Q: What does TPSS give for HfCrSi2C4 (P3m1, no. 156) (remark: doubtful: it includes the strain energy of another functional's geometry)?
A: The formation energy is 0.0 eV per atom.